Simulation summary

low-quartz SiO$_2$ (0001) surface capped with F at 9.7 atoms per nm², etch step (*O)2SiF2 + HF(g) + H2O(g) → (*O)SiF3 + *OH + H2O(g) (HF breaking the Si-O back bond, with H2O as the proton's relay), 1.44 nm² cell
functional: HSE06-D3(BJ)//r2SCAN+rVV10 with a CCSD(T) cluster correction
remark: not checked against measurements
energy of co-adsorption of both molecules prior to reaction (exothermic negative): -0.66 eV
E(adsorbed products) − E(separated reactants): -0.43 eV